First-principles data

the gas-phase protolysis AlH(CH3)2 + CH3OH → Al(CH3O)(CH3)2 + H2 / transition-state theory with Eckart tunneling on PW6B95-D3(BJ)//ωB97X-D3(BJ) (remark: the same calculation in ωB97M-V missed its lab check on rates; overstated, as the saddle lies below the reactants) / log10 of the rate constant in cm³ molecule⁻¹ s⁻¹ (100 °C, high-pressure limit) -10.1 / log10 of the rate constant in cm³ molecule⁻¹ s⁻¹ (200 °C, high-pressure limit) -10.9 / log10 of the rate constant in cm³ molecule⁻¹ s⁻¹ (300 °C, high-pressure limit) -11.4 / log10 of the rate constant in cm³ molecule⁻¹ s⁻¹ (400 °C, high-pressure limit) -11.8
the gas-phase silylation WCl5 + SiH4 → W(SiH3)Cl4 + HCl / transition-state theory with Eckart tunneling on PBE0-D3(BJ)//ωB97X-D3(BJ) (remark: not checked against measurements; strong spin-orbit coupling is left out) / log10 of the rate constant in cm³ molecule⁻¹ s⁻¹ (100 °C, high-pressure limit) -26.3 / log10 of the rate constant in cm³ molecule⁻¹ s⁻¹ (200 °C, high-pressure limit) -23.4 / log10 of the rate constant in cm³ molecule⁻¹ s⁻¹ (300 °C, high-pressure limit) -21.5 / log10 of the rate constant in cm³ molecule⁻¹ s⁻¹ (400 °C, high-pressure limit) -20.1
protolytic elimination of CH4 from Zn(CH3)2 + HCOOH to form Zn(HCOO)(CH3) in the gas phase / transition-state theory with Eckart tunneling on PW6B95-D3(BJ)//ωB97X-D3(BJ) (remark: the same calculation in ωB97M-V missed its lab check on rates) / log10 of the rate constant in cm³ molecule⁻¹ s⁻¹ (100 °C, high-pressure limit) -15.2 / log10 of the rate constant in cm³ molecule⁻¹ s⁻¹ (200 °C, high-pressure limit) -15.0 / log10 of the rate constant in cm³ molecule⁻¹ s⁻¹ (300 °C, high-pressure limit) -14.8 / log10 of the rate constant in cm³ molecule⁻¹ s⁻¹ (400 °C, high-pressure limit) -14.6
oxidative addition Co(CH2CHCH2)(CO)2(g) + SiH2Cl2(g) → Co(CH2CHCH2)(SiH2Cl)Cl(CO)2(g) / transition-state theory with Eckart tunneling on PBE0-D3(BJ)//ωB97X-D3(BJ) (remark: the same calculation in ωB97M-V missed its lab check on rates; may be far slower at low pressure) / log10 of the rate constant in cm³ molecule⁻¹ s⁻¹ (100 °C, high-pressure limit) -23.1 / log10 of the rate constant in cm³ molecule⁻¹ s⁻¹ (200 °C, high-pressure limit) -21.6 / log10 of the rate constant in cm³ molecule⁻¹ s⁻¹ (300 °C, high-pressure limit) -20.5 / log10 of the rate constant in cm³ molecule⁻¹ s⁻¹ (400 °C, high-pressure limit) -19.8
the gas-phase oxidative addition Rh(EtCp)(CO) + NH3 → RhH(EtCp)(NH2)(CO) / transition-state theory with Eckart tunneling on PW6B95-D3(BJ)//ωB97X-D3(BJ) (remark: the same calculation in ωB97M-V missed its lab check on rates; may be far slower at low pressure; the pair may be trapped as a complex) / log10 of the rate constant in cm³ molecule⁻¹ s⁻¹ (100 °C, high-pressure limit) -15.7 / log10 of the rate constant in cm³ molecule⁻¹ s⁻¹ (200 °C, high-pressure limit) -15.4 / log10 of the rate constant in cm³ molecule⁻¹ s⁻¹ (300 °C, high-pressure limit) -15.1 / log10 of the rate constant in cm³ molecule⁻¹ s⁻¹ (400 °C, high-pressure limit) -14.9
protolytic elimination of HCl from SiCl(CH3)3 + HI to form SiI(CH3)3 in the gas phase / transition-state theory with Eckart tunneling on PW6B95-D3(BJ)//ωB97X-D3(BJ) (remark: the same calculation in ωB97M-V missed its lab check on rates) / log10 of the rate constant in cm³ molecule⁻¹ s⁻¹ (100 °C, high-pressure limit) -34.1 / log10 of the rate constant in cm³ molecule⁻¹ s⁻¹ (200 °C, high-pressure limit) -29.6 / log10 of the rate constant in cm³ molecule⁻¹ s⁻¹ (300 °C, high-pressure limit) -26.7 / log10 of the rate constant in cm³ molecule⁻¹ s⁻¹ (400 °C, high-pressure limit) -24.6
abstraction SiH3N(CH3)2(g) + H(g) → SiH3N(CH2)(CH3)(g) + H2(g) / transition-state theory with Eckart tunneling on ωB97M-V//ωB97X-D3(BJ) / log10 of the rate constant in cm³ molecule⁻¹ s⁻¹ (100 °C, high-pressure limit) -12.7 / log10 of the rate constant in cm³ molecule⁻¹ s⁻¹ (200 °C, high-pressure limit) -12.3 / log10 of the rate constant in cm³ molecule⁻¹ s⁻¹ (300 °C, high-pressure limit) -12.0 / log10 of the rate constant in cm³ molecule⁻¹ s⁻¹ (400 °C, high-pressure limit) -11.7
gas-phase conversion of TiBr4 to Ti(SiCl3)Br3 via silylation by Si2Cl6 with release of SiBrCl3 / transition-state theory with Eckart tunneling on PW6B95-D3(BJ)//ωB97X-D3(BJ) (remark: not checked against measurements) / log10 of the rate constant in cm³ molecule⁻¹ s⁻¹ (100 °C, high-pressure limit) -42.5 / log10 of the rate constant in cm³ molecule⁻¹ s⁻¹ (200 °C, high-pressure limit) -36.8 / log10 of the rate constant in cm³ molecule⁻¹ s⁻¹ (300 °C, high-pressure limit) -33.0 / log10 of the rate constant in cm³ molecule⁻¹ s⁻¹ (400 °C, high-pressure limit) -30.3
gas-phase reaction MoOCl4 + SiH(OSiH3)3 → MoO(Si(OSiH3)3)Cl3 + HCl, second reactant: a molecular model of a hydride; surface modeled: silica / transition-state theory with Eckart tunneling on PBE0-D3(BJ)//ωB97X-D3(BJ) (ωB97X-V for some structures) (remark: not checked against measurements) / log10 of the rate constant in cm³ molecule⁻¹ s⁻¹ (100 °C, high-pressure limit) -27.9 / log10 of the rate constant in cm³ molecule⁻¹ s⁻¹ (200 °C, high-pressure limit) -25.2 / log10 of the rate constant in cm³ molecule⁻¹ s⁻¹ (300 °C, high-pressure limit) -23.4 / log10 of the rate constant in cm³ molecule⁻¹ s⁻¹ (400 °C, high-pressure limit) -22.1
gas-phase ligand exchange between In(CH3)3 and SiH2I2 to form In(CH3)2I and SiH2ICH3 / transition-state theory with Eckart tunneling on r2SCAN-D4//ωB97X-D3(BJ) (remark: not checked against measurements) / log10 of the rate constant in cm³ molecule⁻¹ s⁻¹ (100 °C, high-pressure limit) -24.6 / log10 of the rate constant in cm³ molecule⁻¹ s⁻¹ (200 °C, high-pressure limit) -22.7 / log10 of the rate constant in cm³ molecule⁻¹ s⁻¹ (300 °C, high-pressure limit) -21.5 / log10 of the rate constant in cm³ molecule⁻¹ s⁻¹ (400 °C, high-pressure limit) -20.6
protolytic elimination of HCl from SiH2Cl2 + N2H4 to form SiH2ClNHNH2 in the gas phase / transition-state theory with Eckart tunneling on PBE0-D3(BJ)//ωB97X-D3(BJ) (remark: the same calculation in ωB97M-V missed its lab check on rates) / log10 of the rate constant in cm³ molecule⁻¹ s⁻¹ (100 °C, high-pressure limit) -16.9 / log10 of the rate constant in cm³ molecule⁻¹ s⁻¹ (200 °C, high-pressure limit) -16.3 / log10 of the rate constant in cm³ molecule⁻¹ s⁻¹ (300 °C, high-pressure limit) -15.9 / log10 of the rate constant in cm³ molecule⁻¹ s⁻¹ (400 °C, high-pressure limit) -15.6
the gas-phase abstraction CuCl + SiCl3 → Cu + SiCl4 / transition-state theory with Eckart tunneling on PW6B95-D3(BJ)//ωB97X-D3(BJ) (remark: not checked against measurements; in ωB97M-V at 300 °C it's limited by collisions, so only an upper bound; overstated, as the saddle lies below the reactants) / log10 of the rate constant in cm³ molecule⁻¹ s⁻¹ (100 °C, high-pressure limit) -9.5 / log10 of the rate constant in cm³ molecule⁻¹ s⁻¹ (200 °C, high-pressure limit) -9.5 / log10 of the rate constant in cm³ molecule⁻¹ s⁻¹ (300 °C, high-pressure limit) -9.5 / log10 of the rate constant in cm³ molecule⁻¹ s⁻¹ (400 °C, high-pressure limit) -9.5
gas-phase ligand exchange Ir(EtCp)(chd) + AlH3 → IrH(chd) + AlH2(EtCp), chd: 1,3-cyclohexadiene / transition-state theory with Eckart tunneling on PBE0-D3(BJ)//ωB97X-D3(BJ) (remark: not checked against measurements; in ωB97M-V at 300 °C it's limited by the products' separation, so only an upper bound) / log10 of the rate constant in cm³ molecule⁻¹ s⁻¹ (100 °C, high-pressure limit) -28.5 / log10 of the rate constant in cm³ molecule⁻¹ s⁻¹ (200 °C, high-pressure limit) -23.8 / log10 of the rate constant in cm³ molecule⁻¹ s⁻¹ (300 °C, high-pressure limit) -20.8 / log10 of the rate constant in cm³ molecule⁻¹ s⁻¹ (400 °C, high-pressure limit) -18.6
gas-phase ligand exchange between MoBr4 and SiH2Cl2 to form MoBr3Cl and SiH2BrCl / transition-state theory with Eckart tunneling on PBE0-D3(BJ)//ωB97X-D3(BJ) (remark: not checked against measurements) / log10 of the rate constant in cm³ molecule⁻¹ s⁻¹ (100 °C, high-pressure limit) -24.8 / log10 of the rate constant in cm³ molecule⁻¹ s⁻¹ (200 °C, high-pressure limit) -22.6 / log10 of the rate constant in cm³ molecule⁻¹ s⁻¹ (300 °C, high-pressure limit) -21.1 / log10 of the rate constant in cm³ molecule⁻¹ s⁻¹ (400 °C, high-pressure limit) -20.1
the gas-phase protolysis Ni(CH2CHCH2)2 + HCOOH → Ni(CH2CHCH2)(HCOO) + CH3CHCH2 / transition-state theory with Eckart tunneling on PBE0-D3(BJ)//ωB97X-D3(BJ) (remark: the same calculation in ωB97M-V missed its lab check on rates) / log10 of the rate constant in cm³ molecule⁻¹ s⁻¹ (100 °C, high-pressure limit) -18.6 / log10 of the rate constant in cm³ molecule⁻¹ s⁻¹ (200 °C, high-pressure limit) -17.8 / log10 of the rate constant in cm³ molecule⁻¹ s⁻¹ (300 °C, high-pressure limit) -17.3 / log10 of the rate constant in cm³ molecule⁻¹ s⁻¹ (400 °C, high-pressure limit) -16.8
the gas-phase silylation IrCp(CO)2 + SiH4 → Ir(SiH3)(CO)2 + CpH / transition-state theory with Eckart tunneling on r2SCAN-D4//ωB97X-D3(BJ) (remark: not checked against measurements; a lower saddle may exist) / log10 of the rate constant in cm³ molecule⁻¹ s⁻¹ (100 °C, high-pressure limit) -29.0 / log10 of the rate constant in cm³ molecule⁻¹ s⁻¹ (200 °C, high-pressure limit) -25.7 / log10 of the rate constant in cm³ molecule⁻¹ s⁻¹ (300 °C, high-pressure limit) -23.5 / log10 of the rate constant in cm³ molecule⁻¹ s⁻¹ (400 °C, high-pressure limit) -22.0
the gas-phase silylation Ni(CH2CHCH2)Cp + Si2H6 → Ni(SiH3)Cp + SiH3CH2CHCH2 / transition-state theory with Eckart tunneling on ωB97M-V//ωB97X-D3(BJ) (remark: not checked against measurements; needs a change of spin, so may be far slower) / log10 of the rate constant in cm³ molecule⁻¹ s⁻¹ (100 °C, singlet path, high-pressure limit) -21.9 / log10 of the rate constant in cm³ molecule⁻¹ s⁻¹ (200 °C, singlet path, high-pressure limit) -20.4 / log10 of the rate constant in cm³ molecule⁻¹ s⁻¹ (300 °C, singlet path, high-pressure limit) -19.3 / log10 of the rate constant in cm³ molecule⁻¹ s⁻¹ (400 °C, singlet path, high-pressure limit) -18.6
gas-phase reaction MoOCl4 + Si(NH2)(OSiH3)3 → MoO(NH2)Cl3 + SiCl(OSiH3)3, second reactant: a molecular model of an amino group on oxide; surface modeled: silicon oxynitride / transition-state theory with Eckart tunneling on PBE0-D3(BJ)//ωB97X-D3(BJ) (remark: not checked against measurements) / log10 of the rate constant in cm³ molecule⁻¹ s⁻¹ (100 °C, high-pressure limit) -20.8 / log10 of the rate constant in cm³ molecule⁻¹ s⁻¹ (200 °C, high-pressure limit) -20.2 / log10 of the rate constant in cm³ molecule⁻¹ s⁻¹ (300 °C, high-pressure limit) -19.8 / log10 of the rate constant in cm³ molecule⁻¹ s⁻¹ (400 °C, high-pressure limit) -19.4
gas-phase ligand-exchange reaction of MoO2F2 with SiH3N(CH3)2 to form MoO2(N(CH3)2)F and SiH3F / transition-state theory with Eckart tunneling on PW6B95-D3(BJ)//ωB97X-D3(BJ) (remark: not checked against measurements; overstated, as the saddle lies below the reactants) / log10 of the rate constant in cm³ molecule⁻¹ s⁻¹ (100 °C, high-pressure limit) -12.5 / log10 of the rate constant in cm³ molecule⁻¹ s⁻¹ (200 °C, high-pressure limit) -13.3 / log10 of the rate constant in cm³ molecule⁻¹ s⁻¹ (300 °C, high-pressure limit) -13.7 / log10 of the rate constant in cm³ molecule⁻¹ s⁻¹ (400 °C, high-pressure limit) -14.0
oxidative addition CuCl(g) + H2O(g) → CuH(OH)Cl(g) / transition-state theory with Eckart tunneling on PW6B95-D3(BJ)//ωB97X-D3(BJ) (remark: the same calculation in ωB97M-V missed its lab check on rates; needs a change of spin, so may be far slower; may be far slower at low pressure; a path in another spin may be far faster) / log10 of the rate constant in cm³ molecule⁻¹ s⁻¹ (100 °C, triplet path, high-pressure limit) -50.5 / log10 of the rate constant in cm³ molecule⁻¹ s⁻¹ (200 °C, triplet path, high-pressure limit) -42.3 / log10 of the rate constant in cm³ molecule⁻¹ s⁻¹ (300 °C, triplet path, high-pressure limit) -36.9 / log10 of the rate constant in cm³ molecule⁻¹ s⁻¹ (400 °C, triplet path, high-pressure limit) -33.0
protolytic elimination of HF from NbF5 + CH3OH to form Nb(CH3O)F4 in the gas phase / transition-state theory with Eckart tunneling on PBE0-D3(BJ)//ωB97X-D3(BJ) (remark: the same calculation in ωB97M-V missed its lab check on rates) / log10 of the rate constant in cm³ molecule⁻¹ s⁻¹ (100 °C, high-pressure limit) -14.1 / log10 of the rate constant in cm³ molecule⁻¹ s⁻¹ (200 °C, high-pressure limit) -14.0 / log10 of the rate constant in cm³ molecule⁻¹ s⁻¹ (300 °C, high-pressure limit) -14.0 / log10 of the rate constant in cm³ molecule⁻¹ s⁻¹ (400 °C, high-pressure limit) -13.9
gas-phase reaction Si(CH3)3(NHSi(CH3)3) + SiH(OSiH3)3 → SiH(CH3)3 + Si(CH3)3(NHSi(OSiH3)3), second reactant: a molecular model of a hydride; surface modeled: silica / transition-state theory with Eckart tunneling on PBE0-D3(BJ)//ωB97X-D3(BJ) (remark: not checked against measurements) / log10 of the rate constant in cm³ molecule⁻¹ s⁻¹ (100 °C, high-pressure limit) -34.7 / log10 of the rate constant in cm³ molecule⁻¹ s⁻¹ (200 °C, high-pressure limit) -31.2 / log10 of the rate constant in cm³ molecule⁻¹ s⁻¹ (300 °C, high-pressure limit) -28.8 / log10 of the rate constant in cm³ molecule⁻¹ s⁻¹ (400 °C, high-pressure limit) -27.1
gas-phase conversion of GeCl4 to GeCl3SiH3 via silylation by SiH4 with release of HCl / transition-state theory with Eckart tunneling on r2SCAN-D4//ωB97X-D3(BJ) (remark: not checked against measurements) / log10 of the rate constant in cm³ molecule⁻¹ s⁻¹ (100 °C, high-pressure limit) -42.6 / log10 of the rate constant in cm³ molecule⁻¹ s⁻¹ (200 °C, high-pressure limit) -36.2 / log10 of the rate constant in cm³ molecule⁻¹ s⁻¹ (300 °C, high-pressure limit) -32.0 / log10 of the rate constant in cm³ molecule⁻¹ s⁻¹ (400 °C, high-pressure limit) -29.0
gas-phase ligand exchange between MoO2F2 and Zn(C2H5)2 to form MoO2(C2H5)F and Zn(C2H5)F / transition-state theory with Eckart tunneling on PW6B95-D3(BJ)//ωB97X-D3(BJ) (remark: not checked against measurements; a lower saddle may exist; overstated, as the saddle lies below the reactants) / log10 of the rate constant in cm³ molecule⁻¹ s⁻¹ (100 °C, high-pressure limit) -14.1 / log10 of the rate constant in cm³ molecule⁻¹ s⁻¹ (200 °C, high-pressure limit) -14.3 / log10 of the rate constant in cm³ molecule⁻¹ s⁻¹ (300 °C, high-pressure limit) -14.5 / log10 of the rate constant in cm³ molecule⁻¹ s⁻¹ (400 °C, high-pressure limit) -14.6
gas-phase conversion of ZnCl2 to Zn(SiH3)Cl via silylation by Si2H6 with release of SiH3Cl / transition-state theory with Eckart tunneling on PBE0-D3(BJ)//ωB97X-D3(BJ) (remark: not checked against measurements) / log10 of the rate constant in cm³ molecule⁻¹ s⁻¹ (100 °C, high-pressure limit) -28.2 / log10 of the rate constant in cm³ molecule⁻¹ s⁻¹ (200 °C, high-pressure limit) -25.0 / log10 of the rate constant in cm³ molecule⁻¹ s⁻¹ (300 °C, high-pressure limit) -22.9 / log10 of the rate constant in cm³ molecule⁻¹ s⁻¹ (400 °C, high-pressure limit) -21.4
gas-phase oxidative addition MoCp(CO)(NO) + HCl → MoHCpCl(CO)(NO) / transition-state theory with Eckart tunneling on PBE0-D3(BJ)//ωB97X-D3(BJ) (ωB97X-V for some structures) (remark: the same calculation in ωB97M-V missed its lab check on rates; in ωB97M-V at 300 °C it's limited by collisions, so only an upper bound; overstated, as the saddle lies below the reactants; may be far slower at low pressure) / log10 of the rate constant in cm³ molecule⁻¹ s⁻¹ (100 °C, high-pressure limit) -9.4 / log10 of the rate constant in cm³ molecule⁻¹ s⁻¹ (200 °C, high-pressure limit) -9.4 / log10 of the rate constant in cm³ molecule⁻¹ s⁻¹ (300 °C, high-pressure limit) -9.3 / log10 of the rate constant in cm³ molecule⁻¹ s⁻¹ (400 °C, high-pressure limit) -9.3
gas-phase reaction Hf(CH3)2Cp2 + SiH(NH2)3 → HfH(CH3)Cp2 + Si(CH3)(NH2)3, second reactant: a molecular model of a hydride on nitride; surface modeled: silicon nitride / transition-state theory with Eckart tunneling on ωB97M-V//ωB97X-D3(BJ) (remark: not checked against measurements) / log10 of the rate constant in cm³ molecule⁻¹ s⁻¹ (100 °C, high-pressure limit) -28.5 / log10 of the rate constant in cm³ molecule⁻¹ s⁻¹ (200 °C, high-pressure limit) -26.2 / log10 of the rate constant in cm³ molecule⁻¹ s⁻¹ (300 °C, high-pressure limit) -24.7 / log10 of the rate constant in cm³ molecule⁻¹ s⁻¹ (400 °C, high-pressure limit) -23.6
gas-phase reaction Hf(MeCp)2(CH3)2 + cyclo[NHSiH2NHSiH2] → Hf(cyclo[NSiH2NHSiH2])(MeCp)(CH3)2 + MeCpH, second reactant: a molecular model of a silazane ring of two Si; surface modeled: silicon nitride; MeCpH: 1-methylcyclopentadiene / transition-state theory with Eckart tunneling on r2SCAN-D4//ωB97X-D3(BJ) (remark: not checked against measurements; a structure keeps a stray imaginary mode) / log10 of the rate constant in cm³ molecule⁻¹ s⁻¹ (100 °C, high-pressure limit) -30.3 / log10 of the rate constant in cm³ molecule⁻¹ s⁻¹ (200 °C, high-pressure limit) -27.3 / log10 of the rate constant in cm³ molecule⁻¹ s⁻¹ (300 °C, high-pressure limit) -25.2 / log10 of the rate constant in cm³ molecule⁻¹ s⁻¹ (400 °C, high-pressure limit) -23.8
gas-phase silylation Pt(CH3)3Cp + SiH4 → Pt(SiH3)(CH3)3 + CpH / transition-state theory with Eckart tunneling on PW6B95-D3(BJ)//ωB97X-D3(BJ) (remark: not checked against measurements) / log10 of the rate constant in cm³ molecule⁻¹ s⁻¹ (100 °C, high-pressure limit) -33.4 / log10 of the rate constant in cm³ molecule⁻¹ s⁻¹ (200 °C, high-pressure limit) -29.4 / log10 of the rate constant in cm³ molecule⁻¹ s⁻¹ (300 °C, high-pressure limit) -26.7 / log10 of the rate constant in cm³ molecule⁻¹ s⁻¹ (400 °C, high-pressure limit) -24.8
the gas-phase abstraction SiH(CH3)3 + H → SiH(CH2)(CH3)2 + H2 / transition-state theory with Eckart tunneling on ωB97M-V//ωB97X-D3(BJ) / log10 of the rate constant in cm³ molecule⁻¹ s⁻¹ (100 °C, high-pressure limit) -15.5 / log10 of the rate constant in cm³ molecule⁻¹ s⁻¹ (200 °C, high-pressure limit) -14.5 / log10 of the rate constant in cm³ molecule⁻¹ s⁻¹ (300 °C, high-pressure limit) -13.8 / log10 of the rate constant in cm³ molecule⁻¹ s⁻¹ (400 °C, high-pressure limit) -13.3
gas-phase reaction Si(CH3)3(N(CH3)2) + Si(NH2)(OSiH3)3 → Si(CH3)3(NH2) + Si(OSiH3)3(N(CH3)2), second reactant: a molecular model of an amino group on oxide; surface modeled: silicon oxynitride / transition-state theory with Eckart tunneling on PBE0-D3(BJ)//ωB97X-D3(BJ) (remark: not checked against measurements; part of the path wasn't followed, so the barrier may be higher) / log10 of the rate constant in cm³ molecule⁻¹ s⁻¹ (100 °C, high-pressure limit) -31.3 / log10 of the rate constant in cm³ molecule⁻¹ s⁻¹ (200 °C, high-pressure limit) -28.8 / log10 of the rate constant in cm³ molecule⁻¹ s⁻¹ (300 °C, high-pressure limit) -27.1 / log10 of the rate constant in cm³ molecule⁻¹ s⁻¹ (400 °C, high-pressure limit) -25.9
gas-phase ligand exchange between SiCl4 and AlI3 to form SiCl3I and AlClI2 / transition-state theory with Eckart tunneling on CCSD(T)//ωB97X-D3(BJ) (remark: not checked against measurements; its basis overbinds saddles with such heavy atoms, so the barrier is probably too low) / log10 of the rate constant in cm³ molecule⁻¹ s⁻¹ (100 °C, high-pressure limit) -26.5 / log10 of the rate constant in cm³ molecule⁻¹ s⁻¹ (200 °C, high-pressure limit) -24.1 / log10 of the rate constant in cm³ molecule⁻¹ s⁻¹ (300 °C, high-pressure limit) -22.5 / log10 of the rate constant in cm³ molecule⁻¹ s⁻¹ (400 °C, high-pressure limit) -21.3